PBEsol run on SrGeS₂ (P4/mmm, no. 123) finished: elastic Debye temperature = 339.8 K
PET-OMat-S (machine-learned potential) run on Ba₅Mg (P4/mmm, no. 123) finished: elastic Debye temperature = 112.6 K
PBEsol run on LuSe₂ (C2/m, no. 12) finished: elastic Debye temperature = 195.0 K
PET-OMAD-S (machine-learned potential) run on InGaAl₂BP₅ (Cm, no. 8) finished: elastic Debye temperature = 453.3 K